Computed values

Crystal & Symmetry & System & Theory & Density of states within about 0.4 eV of the Fermi level [states/eV per atom] \\
\hline
IrRhNiAl$_{3}$ & No. 156 & neutral vacancy on the Ir sublattice (VIr), 36 atoms/cell & TPSS & 0.451 \\